At the MACE-MPA-0 (machine-learned potential) level, Y₃LuO₆ (space group R3) (+3.6% biaxial strain in the (0001) plane) shows an elastic strain energy of 33.90 meV atom⁻¹ and an average in-plane stress (tensile positive) of 10.21 GPa.

According to DFT-PBE, V₄Au₂Sn₂Si₅ (space group C2/m) has a heat of formation of 0.01 eV atom⁻¹.

According to rigid-ion Morse (force field), ordered Sn₀.₂₅Ge₀.₂₅Si₀.₅O₂ (space group P3) (+1.6% biaxial strain in the (0001) plane) has an elastic strain energy of 3.489 meV atom⁻¹ and an average in-plane stress (tensile positive) of 1.709 GPa.

At the DFT-r2SCAN level, Mg₁₄AlSb (space group P6̄m2) shows a heat of formation of -0.02 eV atom⁻¹.

At the PBE+U level, Ba₄La₂Fe₆O₁₃ (space group Fmmm) shows a largest on-site spin moment of 3.650 μ_B.

According to HSE06@PBE, Ga₅AlAs₆ (space group Cm) (+1% biaxial strain in the (001) plane, other dimensions held) has a calculated band-gap energy of 1.15 eV.

At the DFT-PBE level, HfMoCN (space group P3m1) shows an average DOS within approximately ±0.2 eV of the Fermi level of 0.351 states/eV per atom and an average v_F of 3.973 10⁵ m/s.

At the DFT-PBEsol level, Pd₂Au₂In₃Sn (space group Amm2) (+2.4% uniaxial strain along [001]) shows a calculated band-gap energy of 0.00 eV.